Computed values

[r²SCAN] Ti₆ON₂ [P-31m, trigonal]: E_form = -1.62 eV/atom
[r²SCAN] Ti₈GaN₄ [I4/m, tetragonal], helium interstitial: E_b of one added He atom = -2.97 eV, relaxation volume of one He interstitial = 4.4 Å³, change in total magnetic moment of the cell on adding one He atom = 0.00 Bohr magnetons